Computed values

Task: estimate the DFT (r2SCAN) result for F at an interstitial site in monoclinic ZrO₂ (defect charge of -1).
Answer: q_Bader(Zr) for one atom 3.6 Å from the defect center 2.64 e, q_Bader(O) for one atom 4.1 Å from the defect center -1.36 e and q_Bader(Zr) for one atom 4.5 Å from the defect center 2.65 e